Calculated properties

KBa7Bi3Te3 (R3) / r²SCAN+rVV10 / magnetic moment 0.00 Bohr magnetons per atom
AgCu2Na2KP2 (P2/c), neutral Va_Cu / r2SCAN / total magnetic moment difference (cell with one vacancy minus perfect cell) 0.64 μ_B
Nb2KrF12 (P-1) / HSE06 / calculated smallest direct band-gap energy Eg,dir 5.59 eV
FeCo3Ga4 (Im-3m) / r2SCAN / magnetic moment 0.13 Bohr magnetons per atom
NiScSi2 (Cmcm) / r2SCAN / mass density 4.51 g/cm³ / E_hull (compound itself excluded from the hull) -11 meV/atom / cohesion energy 5.27 eV atom⁻¹ / D(EF) 0.36 per eV per atom
IrRu2Ti2Hf(10-12) surface (P-3m1) / learned potential, on a structure that it relaxed and DFT didn't / E_ads of CO (MLIP energy and geometry, no DFT relaxation) -1.94 eV
Sc2SiAs (I41/amd), (001) surface / r2SCAN / specific surface energy 0.79 J m-2
Zn6TaMg (Fm-3m) / r2SCAN / cell volume per atom 15.1 Å³/atom
WTeO6 (Imma) / r²SCAN+U / formation enthalpy -1.60 eV atom⁻¹
SnLa3N (R-3m) / r2SCAN / formation enthalpy -1.12 eV atom⁻¹
Hf4TlGaPbN2 (Pmn21) / r2SCAN / K0 115 GPa
Nb2TeSe3I4 (Cm), H_i / r²SCAN+rVV10, against HSE06's band edges / depth of the defect's deepest level from the nearer band edge 0.63 eV / donor transition level below the conduction band minimum 1.00 eV / acceptor level above the VBM 0.97 eV
Mg2Rb3Cl7 (I4/mmm) / r²SCAN+rVV10 / mass density 2.87 g/cm³ / E_hull (compound itself excluded from the hull) -1 meV/atom / cohesion energy 3.59 eV atom⁻¹
Ba4Mn4CrO32S7(10-10) surface (P3) / r²SCAN+U / specific surface energy 0.58 J m-2
Na5Y4Si4O17 (I-4) / r2SCAN (remark: the magnetic order is undecided) / max. atomic moment 0.81 μ_B / μ0M 0.03 T / magnetic energy difference ΔE = E_other − EFM (lowest-energy other order) -1 meV per magnetic atom
Tl3NbS4 (Pnma), (010) surface / r²SCAN+rVV10 / E_vac − E_VBM 5.62 eV